DFT results

DFT-r2SCAN gives CuPdSe2 [Pmna] a free-carrier plasma frequency of 3.04 eV, an RMS Fermi velocity of 5.07 ×10⁵ m/s, a ρλ of 28.6 ×10⁻¹⁶ Ω m², a ħω_p,min of 2.26 eV, a maximum plasma frequency of 3.73 eV and a ρλ along the most favorable axis of 19.2 ×10⁻¹⁶ Ω m². r²SCAN+U+rVV10 gives CsKFeBr4 [#2] a magnetic moment per atom of 0.00 Bohr magnetons per atom. r²SCAN+rVV10 gives RbHoMgCl6 [#163] a minimum magnesium–chlorine bond distance d_min of 2.51 angstrom, a minimum holmium–chlorine bond distance d_min of 2.62 angstrom and a minimum rubidium–chlorine bond distance d_min of 3.24 angstrom. r²SCAN+U predicts that Ca2MnPtO6 [#12] has a modulus of rigidity (G) of 45.2 GPa, an E-modulus of 125 GPa, a Poisson ratio of 0.39, a mass per unit volume of 6.40 g/cc, an incompressibility K of 181 GPa and a universal elastic anisotropy index of 17. DFT-r2SCAN gives DyNi4As2 [#136] a density of electronic states at εF of 0.72 per eV per atom. DFT-r2SCAN predicts that Sr3Zn7Ga4 [#12] has a ρ × λ (worst axis) of 23.1 ×10⁻¹⁶ Ω m². DFT-r2SCAN gives Ag5Au2Zn4 [C2/m] a reflectance (λ = 450 nm) of 65 %, a reflectance (λ = 550 nm) of 73 %, a reflectance (λ = 633 nm) of 86 % and a reflectance (λ = 650 nm) of 87 %. DFT-r2SCAN gives Y2FeNiC [#123] a zz component of the Y electric-field-gradient tensor in its principal axis system of -17.8 ×10²¹ V/m², an asymmetry parameter of the electric field gradient at Y of 0.13, a zz component of the Fe electric-field-gradient tensor in its principal axis system of -13.3 ×10²¹ V/m², an asymmetry parameter of the electric field gradient at Fe of 0.00, a zz component of the Ni electric-field-gradient tensor in its principal axis system of 0.51 ×10²¹ V/m² and an asymmetry parameter of the electric field gradient at Ni of 0.00.